Simulation summary

DD-PBE0 on HSE06 geometries run on 4H-silicon carbide, B-P pair (B_C–P_C), 4H polytype, charge +1, spin 1/2, on the quasi-cubic site of C and the quasi-cubic site of C, about C1 symmetry, nucleus: C with 4 Si at 1.88 to 1.90 Å, 3.07 Å from the atom with the most spin finished: isotropic HFCC for ¹³C = 16.0 MHz, ¹³C anisotropic hyperfine parameter b (A∥ = a + 2b) = 7.85 MHz, spin density integrated over the atom's Voronoi cell = 0.073 electrons
r2SCAN on HSE06 geometries run on carbon (Fd3̄m, no. 227), Al-Sn pair (Al_C–Sn_C), charge 0, spin 1/2, about Cs symmetry, nucleus: C with 3 C at 1.47 to 1.53 Å and 1 Al at 1.81 Å, 2.21 Å from the atom with the most spin (remark: in a test radical the isotropic part was over 25% off the all-electron value) finished: isotropic HFCC for ¹³C = 132 MHz, ¹³C anisotropic hyperfine parameter b (A∥ = a + 2b) = 43.2 MHz